Calculations on orthorhombic SnHfS3 in Pnma with r2SCAN+rVV10 yield an inter-chain binding energy per unit length of 396 meV/Å.
Calculations on monoclinic NbOF3 (niobium oxide trifluoride) in C2 with r2SCAN+rVV10 yield an inter-chain binding energy per unit length of 189 meV/Å and an interchain binding energy without dispersion correction of 69 meV/Å.